DFT results

crystal, symmetry, system, functional, remark, bulk modulus B [GPa]
lithium tin trichloride, "Pm, #6", -, SOGGA, -, 14
Rb2LaInTe4, "P2/m, #10", -, SevenNet-0 (machine-learned potential), -, 21
TaVSi, "P4/nmm, #129", -, r2SCAN meta-GGA, -, 218
U2PdC2, "I4/mmm, #139", -, DFT-LDA, -, 180
Co6Cu3AlIn2, C2/m, -, PET-OMat-S (machine-learned potential), -, 136
Pd8Si2Bi, "C2/m, #12", -, SevenNet-0 (machine-learned potential), doubtful: it relaxed to a cell whose proportions differ from the given one's by over 8%, 117
LuPt7, "Fm-3m, #225", -, PET-OMAD-S (machine-learned potential), -, 215
Au7Al, "Fm-3m, #225", -, PET-OMat-S (machine-learned potential), -, 137
IrCu, "Pm-3m, #221", -, DFT (PBEsol), -, 270
Au3NbS3Se, "R3m, #160", on the lattice of Ag3NbS3Se, DFT (PBEsol), -, 34
Mg2Sc2Hf, I4/mmm, -, PET-MAD-S 1.6 (machine-learned potential), -, 51
Sn5Si3, "P-4m2, #115", -, WC, -, 54